Computed values

1. the reaction N2H4* → NH2NH* + H* on Rh(111) precovered with 3.0 PF3 per nm², 1.01 nm² cell: r²SCAN+rVV10//rev-vdW-DF2 (remark: not checked against measurements; the slab's lower magnetic state isn't used) reaction energy (each species adsorbed separately) -0.38 eV